Simulation summary

defect chalcopyrite zinc gallium telluride in I$\bar{4}$, tetragonal, Ga vacancy defect, crystallographic site 2b, atomic coordinates (0, 0, 0.5) by r2SCAN+rVV10 with HSE06 band edges -> unpaired electrons (charge -1) 2, unpaired electrons (charge -2) 1, unpaired electrons (charge -3) 0.00
lanthanum pyrosilicate in C2/m, monoclinic, interstitial O by r2SCAN with HSE06 band edges -> unpaired electrons (charge +2) 0.00, unpaired electrons (charge +1) 1, unpaired electrons (charge 0) 0.00, unpaired electrons (charge -1) 1, unpaired electrons (charge -2) 0.00